Simulation summary

monoclinic Al₄SiO₈ [C2/m, #12]; hybrid DFT (HSE06); HSE06 lattice thermal conductivity in the a direction at 300 K from the phonon BTE: 17.26 W m⁻¹ K⁻¹; lattice thermal conductivity κb at 300 K from HSE06 BTE calculations: 42.74 W m⁻¹ K⁻¹; c-axis κl at T = 300 K obtained by solving the BTE at the HSE06 level: 22.51 W m⁻¹ K⁻¹; phonon mean free path at 50% cumulative lattice thermal conductivity at 300 K (BTE, HSE06): 49.6 nm; average isotopically pure lattice thermal conductivity at 300 K (BTE, HSE06): 28.32 W m⁻¹ K⁻¹; fractional four-phonon scattering rate Γ4/Γ_tot of heat-carrying phonons at 300 K from the HSE06 Boltzmann transport equation (BTE): 3.3 %
monoclinic AgSn₂As₃ [Cc, #9], (010) face; r²SCAN+rVV10; work function Φ: 4.71 eV
HfAs2 [Pnma]; r²SCAN+rVV10; formation enthalpy: -0.88 eV per atom
orthorhombic Nb₂CuSi₂ [Immm, #71]; r²SCAN+rVV10; crystal density: 7.04 g cm⁻³; decomposition energy ΔEd (compound minus competing phases): 25 meV per atom; crystal binding energy relative to isolated atoms: 6.03 eV per atom; DOS at the Fermi level: 0.42 per eV per atom
rhombohedral La₂Pd₁₅Au₂ [R3̄m, #166]; DFT (r2SCAN); cell volume per atom: 17.4 A^3/atom
BaCu2O2 [I41/amd]; HSE06, on the structure from r²SCAN+rVV10, of the electrons alone, at long wavelengths; HSE06-calculated refractive-index anisotropy Δn: 0.020; HSE06 refractive index: 2.187
Sn5SbTe4 [R-3m], (10-14) surface; r²SCAN+rVV10; surface formation energy: 0.41 J/m^2
Cd4BeS5 [I-4]; hybrid DFT (HSE06); static dielectric constant ε0: 8.8